When ZnPd6Sr2B (space group R-3m, rhombohedral) is calculated with r²SCAN, the ε2 at 3 eV excluding the intraband (Drude) term is 11 and the ε2 at 5 eV excluding the intraband (Drude) term is 3.8.